First-principles data

When Cs2NaTiCl6 in Fm-3m is calculated with DFT (PBEsol), the net magnetic moment is 0.10 μB per atom.
We ran r2SCAN meta-GGA on Fe3Co4Sn2 in P-3m1 and found that its net magnetic moment is 1.60 μB per atom.
We ran DFT (PBEsol) on Mn2FePd6 in Fmmm (remark: not the ground state) and found that its net magnetic moment is 1.39 μB per atom.
We ran r2SCAN meta-GGA on DyIrInGa4 in P4/mmm and found that its net magnetic moment is 0.67 μB per atom.